Calculations on a barium vacancy point defect sitting on the 180° wall between ferroelectric domains, wall plane (100), in the tetragonal phase of BaTiO3 (with a and b clamped to SrTiO3, charge -2, defect at (0, 0, 0) of the non-polar parent's cell, one defect per 65 Å² of wall) with HSE06 on r²SCAN+rVV10 geometries (remark: not checked against measurements; uncorrected for its images' field, which can attract the wall) yield a trapping energy of the defect at the domain wall, positive if attractive of 0.014 eV and a magnitude of the defect energy difference between the two domains of 0.001 eV.

Calculations on an O-site vacancy at the (100)-plane 180° domain wall in Pca2₁ orthorhombic ZrO2 (with the tetragonal pattern reversed and the polar layers in register, charge +2, defect at (0.25, 0.75, 0.25) of the non-polar parent's cell, 3-fold O site, one defect per 51 Å² of wall) with LDA on r²SCAN+rVV10 geometries (remark: not checked against measurements; the wall slides freely from some places; the wall is held partway through a step, so it depends on the defects' spacing; uncorrected for its images' field, which can attract the wall) yield a trapping energy of the defect at the domain wall, positive if attractive of 0.956 eV.

With HSE06 on r²SCAN+rVV10 geometries, we obtain for a (21-30) 180° domain wall decorated with an aluminum vacancy in wurtzite AlN (an IDB* with a kink every 2½ cells, whose step moves those kinks, charge -3, one defect per 82 Å² of wall) (remark: not checked against measurements; uncorrected for its images' field, which can attract the wall) a trapping energy of the defect at the domain wall, positive if attractive of 0.604 eV and a magnitude of the defect energy difference between the two domains of 0.000 eV.

Calculations on an O-site vacancy at the (010)-plane 180° domain wall in Pca2₁ orthorhombic HfO2 (with the tetragonal pattern kept and the polar layers in register, charge +2, defect at (0.25, 0.75, 0.25) of the non-polar parent's cell, 3-fold O site, one defect per 106 Å² of wall) with r²SCAN on r²SCAN+rVV10 geometries (remark: not checked against measurements; a lower form on the path isn't counted; uncorrected for its images' field, which can attract the wall) yield a trapping energy of the defect at the domain wall, positive if attractive of 0.325 eV.

Calculations on Si dopant on the Hf site at the 180° (110) domain wall in orthorhombic Pca2_1 HfO2 (with the tetragonal pattern reversed and the polar layers in register, charge 0, defect at (0, 0, 0) of the non-polar parent's cell, one defect per 73 Å² of wall) with r²SCAN+rVV10 (remark: not checked against measurements; the wall is held partway through a step, so it depends on the defects' spacing) yield a trapping energy of the defect at the domain wall, positive if attractive of 0.409 eV.

With r²SCAN+rVV10, we obtain for Ca on the Ba site at the 180° ferroelectric domain wall on the (100) plane in tetragonal BaTiO3 (with a and b clamped to SrTiO3, charge 0, defect at (0, 0, 0) of the non-polar parent's cell, one defect per 65 Å² of wall) (remark: not checked against measurements; the defect partly reverses its neighbours) a trapping energy of the defect at the domain wall, positive if attractive of 0.000 eV and a magnitude of the defect energy difference between the two domains of 0.000 eV.

Calculations on Ga dopant on the Zr site at the 180° (010) domain wall in orthorhombic Pca2_1 ZrO2 (with the tetragonal pattern reversed and the polar layers in register, which is locally Pbca, charge -1, defect at (0, 0, 0) of the non-polar parent's cell, one defect per 54 Å² of wall) with PBEsol on r²SCAN+rVV10 geometries (remark: not checked against measurements; uncorrected for its images' field, which can attract the wall) yield a trapping energy of the defect at the domain wall, positive if attractive of 0.001 eV and a magnitude of the defect energy difference between the two domains of 0.000 eV.

Calculations on Al in place of Hf at the 180° domain wall on (010) in polar orthorhombic (Pca21) Hf0.5Zr0.5O2 (with the tetragonal pattern kept and the polar layers in register, cations ordered in planes that alternate along c, at +1% biaxial strain across the polar axis, charge -1, defect at (0, 0, 0) of the non-polar parent's cell, one defect per 53 Å² of wall) with r²SCAN on r²SCAN+rVV10 geometries (remark: not checked against measurements; the wall slides freely from some places; the wall is held partway through a step, so it depends on the defects' spacing; uncorrected for its images' field, which can attract the wall) yield a trapping energy of the defect at the domain wall, positive if attractive of 0.390 eV.

Calculations on Sc on the Ga site at the 180° domain boundary on the (10-10) plane in wurtzite GaN (the zigzag inversion boundary IDB*, charge 0, one defect per 99 Å² of wall) with r²SCAN on r²SCAN+rVV10 geometries (remark: not checked against measurements) yield a trapping energy of the defect at the domain wall, positive if attractive of 0.115 eV and a magnitude of the defect energy difference between the two domains of 0.000 eV.

With r²SCAN+rVV10, we obtain for Zr dopant on the Hf site at the 180° (010) domain wall in orthorhombic Pca2_1 Hf0.5Zr0.5O2 (with the tetragonal pattern reversed and the polar layers in register, which is locally Pbca, cations ordered in planes that alternate along c, at +1% biaxial strain across the polar axis, charge 0, defect at (0, 0, 0) of the non-polar parent's cell, one defect per 53 Å² of wall) (remark: not checked against measurements) a trapping energy of the defect at the domain wall, positive if attractive of 0.002 eV and a magnitude of the defect energy difference between the two domains of 0.000 eV.

With LDA on r²SCAN+rVV10 geometries, we obtain for Y dopant on the Zr site at the 180° (100) domain wall in orthorhombic Pca2_1 ZrO2 (with the tetragonal pattern reversed and the polar layers in register, charge -1, defect at (0, 0, 0) of the non-polar parent's cell, one defect per 51 Å² of wall) (remark: not checked against measurements; uncorrected for its images' field, which can attract the wall) a trapping energy of the defect at the domain wall, positive if attractive of 0.098 eV and a magnitude of the defect energy difference between the two domains of 0.000 eV.

Calculations on Si on the Al site at the 180° domain boundary on the (10-10) plane in wurtzite AlN (the zigzag inversion boundary IDB*, charge +1, one defect per 185 Å² of wall) with PBEsol on r²SCAN+rVV10 geometries (remark: not checked against measurements; uncorrected for its images' field, which can attract the wall) yield a trapping energy of the defect at the domain wall, positive if attractive of 0.093 eV and a magnitude of the defect energy difference between the two domains of 0.000 eV.